Calculations on Clᵢ diffusion in Ag (space group No. 225) (p(HCl) = p(H₂) = 1 bar, assuming a dilute solution and no compound formation) with PBEsol + harmonic transition-state theory on rescaled r2SCAN geometries and vibrations (remark: not checked against measurements) yield a log10 of the permeability in atoms/(m s) (100 °C) of -31.1, a log10 of the permeability in atoms/(m s) (400 °C) of -9.4 and a log10 of the permeability in atoms/(m s) (800 °C) of 0.7.
With PBEsol + harmonic transition-state theory on rescaled r2SCAN geometries and vibrations, we obtain for Clᵢ diffusion in V (space group No. 229) (P_Cl₂ = 1 bar, hypothetical dilute solution with compound formation suppressed) (remark: not checked against measurements; run without spin, though r2SCAN would give the crystal moments) a log10 of the permeability in atoms/(m s) (100 °C) of -2.2, a log10 of the permeability in atoms/(m s) (400 °C) of 6.5 and a log10 of the permeability in atoms/(m s) (800 °C) of 10.7.
Calculations on S migration by the interstitial mechanism in IrSi (space group Pnma) (on the way S takes a site of Si and pushes that atom out, in the fastest direction, along [001], under 1 bar each of H2S and H2, as if the solution stayed dilute and no compound formed) with PBEsol + harmonic transition-state theory on rescaled r2SCAN geometries and vibrations (remark: not checked against measurements; one saddle of the network is mostly a move of host atoms, with an assumed prefactor) yield a log10 of the permeability in atoms/(m s) (100 °C) of -43.4, a log10 of the permeability in atoms/(m s) (400 °C) of -15.3 and a log10 of the permeability in atoms/(m s) (800 °C) of -2.2.
Calculations on Fᵢ diffusion in RuO₂ (ruthenium oxide) (space group No. 136) (∥ [001] (fastest axis), P_F₂ = 1 bar, hypothetical dilute solid solution with no compound formed) with r2SCAN + harmonic transition-state theory (remark: not checked against measurements; run without spin, though r2SCAN would give the crystal moments; one saddle of the network is mostly a move of host atoms, with an assumed prefactor; an unconverged hop may be higher; a lower path may have been missed) yield a log10 of the permeability in atoms/(m s) (100 °C) of -8.3, a log10 of the permeability in atoms/(m s) (400 °C) of 3.4 and a log10 of the permeability in atoms/(m s) (800 °C) of 8.8.
With r2SCAN+rVV10 + harmonic transition-state theory on rescaled r2SCAN geometries and vibrations, we obtain for Cᵢ diffusion in Ta₂N (tantalum nitride) (space group No. 162) (C replacing N at rest, the N atom expelled, fastest in-plane direction of (001), 1 bar CH₄ + 1 bar H₂, ideal dilute solution, no compound phase) (remark: not checked against measurements; the lowest interstitial has a host atom off its site, which may take a high barrier to reach; in the undisturbed crystal it would dissolve less, bind to vacancies more strongly and perhaps move faster; reaching this path from the most stable site may cost more; beyond the dilute limit, so only a formal value) a log10 of the permeability in atoms/(m s) (100 °C) of -22.9, a log10 of the permeability in atoms/(m s) (400 °C) of -0.7 and a log10 of the permeability in atoms/(m s) (800 °C) of 9.8.
With RPBE + harmonic transition-state theory on rescaled r2SCAN geometries and vibrations, we obtain for P migration by the interstitial mechanism in Ti2N (space group P42/mnm) (at rest P takes a site of N and pushes that atom out, in the fastest direction, along [001], under 1 bar each of PH3 and H2, as if the solution stayed dilute and no compound formed) (remark: not checked against measurements; the lowest interstitial has a host atom off its site, which may take a high barrier to reach; in the undisturbed crystal it would dissolve less, bind to vacancies more strongly and perhaps move faster; one saddle of the network is mostly a move of host atoms, with an assumed prefactor; a lower path may have been missed; reaching this path from the most stable site may cost more) a log10 of the permeability in atoms/(m s) (100 °C) of 2.7, a log10 of the permeability in atoms/(m s) (400 °C) of 11.3 and a log10 of the permeability in atoms/(m s) (800 °C) of 15.3.
With PBEsol + harmonic transition-state theory on rescaled r2SCAN geometries and vibrations, we obtain for Fᵢ diffusion in Nb₂N (niobium nitride) (space group No. 162) (highest-D direction, (001) in-plane, exposed to HF and H₂ each at 1 bar, Henrian behavior and no compound precipitation assumed) (remark: not checked against measurements; one hop wasn't confirmed by a DFT saddle, so a barrier may be higher) a log10 of the permeability in atoms/(m s) (100 °C) of -22.6, a log10 of the permeability in atoms/(m s) (400 °C) of -4.9 and a log10 of the permeability in atoms/(m s) (800 °C) of 3.4.
With RPBE + harmonic transition-state theory on rescaled r2SCAN geometries and vibrations, we obtain for Clᵢ diffusion in TaB₂ (tantalum boride) (space group No. 191) (approximately isotropic, value for the fastest direction, Cl₂ gas at 1 bar, hypothetical dilute solid solution with no compound phases) (remark: not checked against measurements; the real crystal is probably full of vacancies, unlike this ideal one; the small cell strains the interstitial, raising its energy; the small cell strains the saddle, raising its energy) a log10 of the permeability in atoms/(m s) (100 °C) of -144.3, a log10 of the permeability in atoms/(m s) (400 °C) of -72.4 and a log10 of the permeability in atoms/(m s) (800 °C) of -39.0.
With r2SCAN + harmonic transition-state theory, we obtain for Pᵢ diffusion in TaSi₂ (tantalum silicide) (space group No. 180) (kick-out path with P replacing lattice Si, fastest axis [001], PH₃ and H₂ partial pressures of 1 bar each, dilute limit, compound formation neglected) (remark: not checked against measurements; one saddle of the network is mostly a move of host atoms, with an assumed prefactor) a log10 of the permeability in atoms/(m s) (100 °C) of -43.0, a log10 of the permeability in atoms/(m s) (400 °C) of -13.8 and a log10 of the permeability in atoms/(m s) (800 °C) of -0.1.
Calculations on Cᵢ diffusion in HfB₂ (hafnium boride) (space group No. 191) (highest-D direction, (001) in-plane, exposed to CH₄ and H₂ each at 1 bar, Henrian behavior and no compound precipitation assumed) with RPBE + harmonic transition-state theory on rescaled r2SCAN geometries and vibrations (remark: not checked against measurements) yield a log10 of the permeability in atoms/(m s) (100 °C) of -72.0, a log10 of the permeability in atoms/(m s) (400 °C) of -27.6 and a log10 of the permeability in atoms/(m s) (800 °C) of -6.7.
Calculations on S migration by the interstitial mechanism in RhAl (space group Pm-3m) (under 1 bar each of H2S and H2, as if the solution stayed dilute and no compound formed) with r2SCAN + harmonic transition-state theory (remark: not checked against measurements; the small cell strains the interstitial, raising its energy; the small cell strains the saddle, raising its energy) yield a log10 of the permeability in atoms/(m s) (100 °C) of -68.3, a log10 of the permeability in atoms/(m s) (400 °C) of -29.0 and a log10 of the permeability in atoms/(m s) (800 °C) of -10.7.
With RPBE + harmonic transition-state theory on rescaled r2SCAN geometries and vibrations, we obtain for Iᵢ diffusion in TiSi (titanium silicide) (space group No. 62) (parallel to [100], the direction of highest diffusivity, in I2 gas at 1 bar, treated as a dilute solid solution with no compound phases, at equilibrium I replaces one Si and pushes it off its site) (remark: not checked against measurements; the lowest interstitial has a host atom off its site, which may take a high barrier to reach; in the undisturbed crystal it would dissolve less, bind to vacancies much more strongly and perhaps move faster; the small cell strains the interstitial, raising its energy; the small cell strains the saddle, raising its energy; one saddle of the network is mostly a move of host atoms, with an assumed prefactor) a log10 of the permeability in atoms/(m s) (100 °C) of -116.6, a log10 of the permeability in atoms/(m s) (400 °C) of -56.8 and a log10 of the permeability in atoms/(m s) (800 °C) of -29.1.
With r2SCAN + harmonic transition-state theory, we obtain for Fᵢ diffusion in Ta₅N₆ (tantalum nitride) (space group No. 193) (HF/H₂ atmosphere with 1 bar of each gas, along the fastest direction [001], extrapolated from the dilute regime assuming no compound forms) (remark: not checked against measurements; the real crystal is probably full of vacancies, unlike this ideal one; one saddle of the network is mostly a move of host atoms, with an assumed prefactor) a log10 of the permeability in atoms/(m s) (100 °C) of -49.3, a log10 of the permeability in atoms/(m s) (400 °C) of -19.7 and a log10 of the permeability in atoms/(m s) (800 °C) of -5.9.
Calculations on Br migration by the interstitial mechanism in Ta (space group Im-3m) (under 1 bar each of HBr and H2, as if the solution stayed dilute and no compound formed) with PBEsol + harmonic transition-state theory on rescaled r2SCAN geometries and vibrations (remark: not checked against measurements) yield a log10 of the permeability in atoms/(m s) (100 °C) of -52.0, a log10 of the permeability in atoms/(m s) (400 °C) of -21.4 and a log10 of the permeability in atoms/(m s) (800 °C) of -7.1.
Calculations on Nᵢ diffusion in TiC (titanium carbide) (space group No. 225) (ground state N on a C site with the C atom pushed out, 1 bar each of NH₃ and H₂, dilute limit, no compound formation) with r2SCAN + harmonic transition-state theory (remark: not checked against measurements; the lowest interstitial has a host atom off its site, which may take a high barrier to reach; in the undisturbed crystal it would dissolve less, bind to vacancies much more strongly and perhaps move faster) yield a log10 of the permeability in atoms/(m s) (100 °C) of -41.5, a log10 of the permeability in atoms/(m s) (400 °C) of -12.5 and a log10 of the permeability in atoms/(m s) (800 °C) of 1.2.
Calculations on Pᵢ diffusion in VSi₂ (vanadium silicide) (space group No. 180) (kick-out path with P replacing lattice Si, fastest axis [001], P2 pressure of 1 bar, dilute limit, compound formation neglected) with r2SCAN + harmonic transition-state theory (remark: not checked against measurements; one saddle of the network is mostly a move of host atoms, with an assumed prefactor; a lower path may have been missed) yield a log10 of the permeability in atoms/(m s) (100 °C) of -44.3, a log10 of the permeability in atoms/(m s) (400 °C) of -16.7 and a log10 of the permeability in atoms/(m s) (800 °C) of -3.9.
With r2SCAN + harmonic transition-state theory, we obtain for Iᵢ diffusion in TiAl₃ intermetallic (space group No. 139) (stable site: I in place of Al, Al pushed out, fastest path, close to isotropic, 1 bar partial pressure of both HI and H₂, dilute, no compound forming) (remark: not checked against measurements; the lowest interstitial has a host atom off its site, which may take a high barrier to reach; a lower, broken-up form of the interstitial isn't counted; the small cell strains the saddle, raising its energy; one saddle of the network is mostly a move of host atoms, with an assumed prefactor; a lower path may have been missed; reaching this path from the most stable site may cost more) a log10 of the permeability in atoms/(m s) (100 °C) of -85.8, a log10 of the permeability in atoms/(m s) (400 °C) of -40.2 and a log10 of the permeability in atoms/(m s) (800 °C) of -18.9.
With r2SCAN + harmonic transition-state theory, we obtain for Brᵢ diffusion in AuAl₂ intermetallic (space group No. 225) (P_Br₂ = 1 bar, hypothetical dilute solution with compound formation suppressed) (remark: not checked against measurements; the lowest interstitial has a host atom off its site, which may take a high barrier to reach; in the undisturbed crystal it would dissolve less, bind to vacancies much more strongly and perhaps move faster; the barrier differs much at the rougher settings that chose the path; reaching this path from the most stable site may cost more) a log10 of the permeability in atoms/(m s) (100 °C) of -33.0, a log10 of the permeability in atoms/(m s) (400 °C) of -10.4 and a log10 of the permeability in atoms/(m s) (800 °C) of 0.1.
Calculations on Sᵢ diffusion in MoN (molybdenum nitride) (space group No. 62) (S on the N site with that atom kicked out in the ground state, along the fastest diffusion direction, [010], H₂S and H₂ at 1 bar each, assuming a dilute solution and no compound formation) with r2SCAN+rVV10 + harmonic transition-state theory on rescaled r2SCAN geometries and vibrations (remark: not checked against measurements; the defect's cell may have distorted, which slightly raises its energy; the small cell strains the interstitial, raising its energy; the barrier along one axis is at rougher settings; a lower path may have been missed) yield a log10 of the permeability in atoms/(m s) (100 °C) of -98.2, a log10 of the permeability in atoms/(m s) (400 °C) of -45.9 and a log10 of the permeability in atoms/(m s) (800 °C) of -21.5.
With r2SCAN+rVV10 + harmonic transition-state theory on rescaled r2SCAN geometries and vibrations, we obtain for Clᵢ diffusion in Mo₃Si (molybdenum silicide) (space group No. 223) (p(HCl) = p(H₂) = 1 bar, assuming a dilute solution and no compound formation) (remark: not checked against measurements; one hop wasn't confirmed by a DFT saddle, so a barrier may be higher) a log10 of the permeability in atoms/(m s) (100 °C) of -101.7, a log10 of the permeability in atoms/(m s) (400 °C) of -48.8 and a log10 of the permeability in atoms/(m s) (800 °C) of -24.3.
Calculations on Br migration by the interstitial mechanism in RuAl (space group Pm-3m) (under 1 bar each of HBr and H2, as if the solution stayed dilute and no compound formed) with r2SCAN + harmonic transition-state theory (remark: not checked against measurements; the small cell strains the interstitial, raising its energy; the small cell strains the saddle, raising its energy) yield a log10 of the permeability in atoms/(m s) (100 °C) of -95.2, a log10 of the permeability in atoms/(m s) (400 °C) of -45.2 and a log10 of the permeability in atoms/(m s) (800 °C) of -21.9.
With RPBE + harmonic transition-state theory on rescaled r2SCAN geometries and vibrations, we obtain for P migration by the interstitial mechanism in Mo3Al (space group Pm-3n) (under 1 bar of P2, as if the solution stayed dilute and no compound formed) (remark: not checked against measurements) a log10 of the permeability in atoms/(m s) (100 °C) of -31.3, a log10 of the permeability in atoms/(m s) (400 °C) of -9.5 and a log10 of the permeability in atoms/(m s) (800 °C) of 0.7.
With r2SCAN+rVV10 + harmonic transition-state theory on rescaled r2SCAN geometries and vibrations, we obtain for Sᵢ diffusion in Ni₂Si (nickel silicide) (space group No. 62) (H₂S/H₂ atmosphere with 1 bar of each gas, along the fastest direction [010], extrapolated from the dilute regime assuming no compound forms) (remark: not checked against measurements; the small cell strains the interstitial, raising its energy; the small cell strains the saddle, raising its energy; an unconverged hop may be higher) a log10 of the permeability in atoms/(m s) (100 °C) of -44.1, a log10 of the permeability in atoms/(m s) (400 °C) of -15.9 and a log10 of the permeability in atoms/(m s) (800 °C) of -2.7.
With r2SCAN + harmonic transition-state theory, we obtain for F migration by the interstitial mechanism in Ta2AlC (space group P63/mmc) (in the fastest direction, within the (001) plane, under 1 bar of F2, as if the solution stayed dilute and no compound formed) (remark: not checked against measurements; one saddle of the network is mostly a move of host atoms, with an assumed prefactor; beyond the dilute limit, so only a formal value) a log10 of the permeability in atoms/(m s) (100 °C) of 28.8, a log10 of the permeability in atoms/(m s) (400 °C) of 24.0 and a log10 of the permeability in atoms/(m s) (800 °C) of 21.9.
With r2SCAN + harmonic transition-state theory, we obtain for Nᵢ diffusion in Au (space group No. 225) (P_N₂ = 1 bar, hypothetical dilute solution with compound formation suppressed) (remark: this method missed its lab check on diffusivities) a log10 of the permeability in atoms/(m s) (100 °C) of -42.9, a log10 of the permeability in atoms/(m s) (400 °C) of -15.6 and a log10 of the permeability in atoms/(m s) (800 °C) of -2.8.
With RPBE + harmonic transition-state theory on rescaled r2SCAN geometries and vibrations, we obtain for Pᵢ diffusion in Pd (space group No. 225) (P_P2 = 1 bar, hypothetical dilute solution with compound formation suppressed) (remark: not checked against measurements; run without spin, though r2SCAN would give the crystal moments; beyond the dilute limit, so only a formal value) a log10 of the permeability in atoms/(m s) (100 °C) of 25.7, a log10 of the permeability in atoms/(m s) (400 °C) of 22.3 and a log10 of the permeability in atoms/(m s) (800 °C) of 20.8.
Calculations on Nᵢ diffusion in Ta₂C (tantalum carbide) (space group No. 164) (1 bar N₂ atmosphere, fastest transport direction, lying in the (001) plane, ideal dilute solution assumed, compound formation excluded) with RPBE + harmonic transition-state theory on rescaled r2SCAN geometries and vibrations (remark: not checked against measurements; one saddle of the network is mostly a move of host atoms, with an assumed prefactor; beyond the dilute limit, so only a formal value) yield a log10 of the permeability in atoms/(m s) (100 °C) of -5.0, a log10 of the permeability in atoms/(m s) (400 °C) of 5.1 and a log10 of the permeability in atoms/(m s) (800 °C) of 9.9.
Calculations on Pᵢ diffusion in CoSi (cobalt silicide) (space group No. 198) (resting configuration: P substitutes for Si and expels it, in P2 gas at 1 bar, ideal dilute solution without compound formation) with r2SCAN + harmonic transition-state theory (remark: not checked against measurements; one hop wasn't confirmed by a DFT saddle, so a barrier may be higher; reaching this path from the most stable site may cost more) yield a log10 of the permeability in atoms/(m s) (100 °C) of -61.4, a log10 of the permeability in atoms/(m s) (400 °C) of -26.3 and a log10 of the permeability in atoms/(m s) (800 °C) of -10.0.
With RPBE + harmonic transition-state theory on rescaled r2SCAN geometries and vibrations, we obtain for Sᵢ diffusion in WN (tungsten nitride) (space group No. 221) (ground state S on a N site with the N atom pushed out, 1 bar each of H₂S and H₂, dilute limit, no compound formation) (remark: not checked against measurements; the lowest interstitial has a host atom off its site, which may take a high barrier to reach; in the undisturbed crystal it would dissolve less, bind to vacancies more strongly and perhaps move faster; one saddle of the network is mostly a move of host atoms, with an assumed prefactor; a lower path may have been missed) a log10 of the permeability in atoms/(m s) (100 °C) of -82.6, a log10 of the permeability in atoms/(m s) (400 °C) of -37.0 and a log10 of the permeability in atoms/(m s) (800 °C) of -15.8.
With PBEsol + harmonic transition-state theory on rescaled r2SCAN geometries and vibrations, we obtain for F migration by the interstitial mechanism in NbB2 (space group P6/mmm) (in the fastest direction, within the (001) plane, under 1 bar of F2, as if the solution stayed dilute and no compound formed) (remark: not checked against measurements; the real crystal is probably full of vacancies, unlike this ideal one) a log10 of the permeability in atoms/(m s) (100 °C) of -37.2, a log10 of the permeability in atoms/(m s) (400 °C) of -12.8 and a log10 of the permeability in atoms/(m s) (800 °C) of -1.5.
With r2SCAN + harmonic transition-state theory, we obtain for Brᵢ diffusion in HfN (hafnium nitride) (space group No. 225) (resting configuration: Br substitutes for N and expels it, in Br₂ gas at 1 bar, ideal dilute solution without compound formation) (remark: not checked against measurements; the small cell strains the interstitial, raising its energy; the small cell strains the saddle, raising its energy) a log10 of the permeability in atoms/(m s) (100 °C) of -156.0, a log10 of the permeability in atoms/(m s) (400 °C) of -78.9 and a log10 of the permeability in atoms/(m s) (800 °C) of -43.0.